Computed values

[r2SCAN meta-GGA] CuGa3Al2O8 in Imm2, F at the O position (next to 2 Al and 2 Ga), 1 in 16: a-axis length = 5.846 angstrom, b lattice parameter = 5.866 angstrom, lattice parameter c = 8.330 angstrom, mean distance between the dopant and its 4 nearest neighbours = 2.163 angstrom, lattice volume change on a per-atom basis = 3.880 %
[r2SCAN meta-GGA] RuAgO4 in P-1: a-axis length = 4.938 angstrom, b lattice parameter = 5.318 angstrom, lattice parameter c = 6.379 angstrom, ρ = 6.084 g/cc, mean distance to the closest neighbouring atom = 1.813 angstrom, closest atom–atom distance = 1.399 angstrom
[r2SCAN meta-GGA] Ta5Nb2C7 in R-3m, Cl at the C position (site 3 of 4), 4.76% Cl: a-axis length = 3.191 angstrom, lattice parameter c = 54.68 angstrom, mean distance between the dopant and its 6 nearest neighbours = 2.584 angstrom, lattice volume change on a per-atom basis = 3.028 %
[HSE06+D3] ordered In0.5Al0.5Cl3 in C2: a-axis length = 6.229 angstrom, b lattice parameter = 10.78 angstrom, lattice parameter c = 6.400 angstrom, ρ = 2.892 g/cc, mean distance to the closest neighbouring atom = 2.354 angstrom, conventional unit-cell parameter β = 108.7 °
[r2SCAN meta-GGA] La2Pt4ZnGa3 in P-4m2: a-axis length = 4.277 angstrom, lattice parameter c = 10.62 angstrom
[DFT (PBEsol)] Mn4FeNi5 in C2/m: a-axis length = 11.90 angstrom, b lattice parameter = 4.084 angstrom, lattice parameter c = 4.950 angstrom
[r2SCAN meta-GGA] MgLaRu in P31m: a-axis length = 7.295 angstrom, lattice parameter c = 4.297 angstrom
[DFT (PBEsol)] In3AlN3As in Pm, Sn at the In position (site 2 of 3), under +2.4% of biaxial strain in the (100) plane (on the ordered crystal's own axes), 16.7% Sn: a-axis length = 5.805 angstrom, b lattice parameter = 3.747 angstrom, lattice parameter c = 6.414 angstrom, mean distance between the dopant and its 3 nearest neighbours = 2.171 angstrom, lattice volume change on a per-atom basis = 0.549 %
[r2SCAN meta-GGA] Mg3La3PdAu2 in P31m, Y at the La position, 1 in 9: a-axis length = 7.852 angstrom, lattice parameter c = 4.164 angstrom, mean distance between the dopant and its 11 nearest neighbours = 3.292 angstrom, lattice volume change on a per-atom basis = -1.318 %
[r2SCAN meta-GGA] Rb2As3 in Fmmm: a-axis length = 9.210 angstrom, b lattice parameter = 10.15 angstrom, lattice parameter c = 15.32 angstrom
[r2SCAN meta-GGA] TiNbCo4Al2 in P-4m2, Ta substituting for Ti, 1 in 4: a-axis length = 3.551 angstrom, lattice parameter c = 8.035 angstrom, mean distance between the dopant and its 12 nearest neighbours = 2.626 angstrom, lattice volume change on a per-atom basis = 0.613 %
[r2SCAN meta-GGA] PdAl2 in Fm-3m, Pt at the Pd position, 6.25% Pt: a-axis length = 5.902 angstrom, mean distance between the dopant and its 8 nearest neighbours = 2.552 angstrom, lattice volume change on a per-atom basis = -0.012 %
[r2SCAN meta-GGA] PtB in P-3m1: a-axis length = 3.090 angstrom, lattice parameter c = 5.620 angstrom, ρ = 14.72 g/cc, mean distance to the closest neighbouring atom = 2.080 angstrom, closest atom–atom distance = 2.036 angstrom [observed: PtB (hexagonal, P63/mmc): density 17.25 g/cm³ (theoretical density)]
[r2SCAN meta-GGA] Ta2Co in I4/mcm, Ge at the Ta position, 1 in 16: a-axis length = 6.066 angstrom, lattice parameter c = 4.954 angstrom, mean distance between the dopant and its 15 nearest neighbours = 2.966 angstrom, lattice volume change on a per-atom basis = -0.679 %
[HSE06 hybrid DFT] K5AuBi2 in R-3m, Cs at the K position (next to 6 Bi and 8 K), 1 in 20: a-axis length = 6.082 angstrom, lattice parameter c = 29.69 angstrom, mean distance between the dopant and its 14 nearest neighbours = 4.005 angstrom, lattice volume change on a per-atom basis = 1.174 %
[r2SCAN meta-GGA] La4GePTe2 in P2/m, Se at the P position, 1 in 4: a-axis length = 7.696 angstrom, b lattice parameter = 4.453 angstrom, lattice parameter c = 7.893 angstrom, mean distance between the dopant and its 6 nearest neighbours = 3.129 angstrom, lattice volume change on a per-atom basis = 0.151 %
[r2SCAN meta-GGA] γ-TiAl: a-axis length = 2.813 angstrom, lattice parameter c = 4.059 angstrom [observed: TiAl (tetragonal P4/mmm): a = 2.831, c = 4.067 Å (phase in multiphase Ta-doped Ti-Al alloy, XRD Rietveld refinement)]
[r2SCAN meta-GGA] AgCd2GaTe4 in I-42m: a-axis length = 6.467 angstrom, lattice parameter c = 12.60 angstrom
[r2SCAN meta-GGA] Ba2YZrO6 in C2/m: a-axis length = 10.52 angstrom, b lattice parameter = 6.069 angstrom, lattice parameter c = 6.109 angstrom
[r2SCAN meta-GGA] HfSb2 in P4/nmm: a-axis length = 4.118 angstrom, lattice parameter c = 8.570 angstrom
[r2SCAN meta-GGA] Si in Ia-3: a-axis length = 6.647 angstrom [observed: a = 6.636 Å (Si-III (BC8), metastable, recovered to ambient pressure)]
[r2SCAN meta-GGA] Mo2CoNi in I4/mmm: a-axis length = 3.744 angstrom, lattice parameter c = 7.400 angstrom
[r2SCAN meta-GGA] Co2Pt in Pnma: a-axis length = 5.187 angstrom, b lattice parameter = 3.744 angstrom, lattice parameter c = 7.737 angstrom, ρ = 13.84 g/cc, mean distance to the closest neighbouring atom = 2.503 angstrom, closest atom–atom distance = 2.492 angstrom
[DFT (PBEsol)] layered perovskite Sr2TiO4, Gd at the Sr position, 1 in 10: a-axis length = 3.875 angstrom, lattice parameter c = 12.40 angstrom, mean distance between the dopant and its 9 nearest neighbours = 2.544 angstrom, lattice volume change on a per-atom basis = -0.553 %
[DFT (PBEsol)] rock-salt KCl in Fm-3m: a-axis length = 6.247 angstrom, ρ = 2.031 g/cc, mean distance to the closest neighbouring atom = 3.123 angstrom, average nearest-neighbor distance around Cl (CN = 6) = 3.123 angstrom [observed: a = 6.291 Å (rock salt), density 1.98 g/cm³ (specific gravity)]
[r2SCAN meta-GGA] ScGa3Al3N7 in R3m, Zn at the Ga position (site 2 of 3), 8.33% Zn: a-axis length = 2.963 angstrom, lattice parameter c = 50.83 angstrom, mean distance between the dopant and its 6 nearest neighbours = 2.154 angstrom, lattice volume change on a per-atom basis = 0.216 %
[r2SCAN meta-GGA] ordered LaPd2Sn1.5Ge0.5 in C222, Zn at the Sn position (4-fold site), 1 in 9 (remark: doubtful: the k-mesh, or the interpolation on it, may be too coarse): a-axis length = 6.428 angstrom, b lattice parameter = 6.474 angstrom
[r2SCAN meta-GGA] LiNbO2 in P63/mmc, Se at the O position, 1 in 16: a-axis length = 2.943 angstrom, lattice parameter c = 10.80 angstrom, mean distance between the dopant and its 6 nearest neighbours = 2.392 angstrom, lattice volume change on a per-atom basis = 6.351 %
[r2SCAN+rVV10] GeAs2Te4 in R-3m, Bi substituting for As, 12.5% Bi: a-axis length = 4.117 angstrom, lattice parameter c = 40.66 angstrom, mean distance between the dopant and its 6 nearest neighbours = 3.080 angstrom, lattice volume change on a per-atom basis = 2.511 %
[r2SCAN meta-GGA] Hg7ZnTe8 in Pm, As substituting for Te (site 4 of 8), 1 in 16: a-axis length = 7.914 angstrom, b lattice parameter = 4.574 angstrom, lattice parameter c = 15.26 angstrom, mean distance between the dopant and its 4 nearest neighbours = 2.577 angstrom, lattice volume change on a per-atom basis = -1.707 %
[r2SCAN meta-GGA] inverse Heusler Mn2RuSn, Ga at the Sn position, 1 in 8 (remark: doubtful: the run may have ended in a false, metastable or unconverged electronic or spin state): a-axis length = 6.280 angstrom, mean distance between the dopant and its 8 nearest neighbours = 2.633 angstrom, lattice volume change on a per-atom basis = -1.410 %
[r2SCAN meta-GGA] quadruple perovskite CaCu3Mn4O12 in Im-3: a-axis length = 7.214 angstrom [observed: a = 7.241 Å (cubic perovskite-like, X-ray diffraction)]